First-principles data

* cubic In2O3 (space group Ia-3) in which Mn replaces 3.12% of the In atoms (9.5×10²⁰ cm⁻³), neutral charge state, periodic dopant images, 6 O nearest neighbours, cell held at the pristine r2SCAN lattice, site symmetry 2: r2SCAN (remark: not checked against measurements; another form is close in energy, and other methods may prefer it) mean nearest-neighbor distance of Mn 2.099 Å, shortest nearest-neighbor distance of Mn 1.932 Å, longest nearest-neighbor distance of Mn 2.282 Å, displacement of Mn from the lattice site 0.09 Å, magnetic moment per dopant 4 μB, mean nearest-neighbor distance of the replaced atom in the undoped host 2.189 Å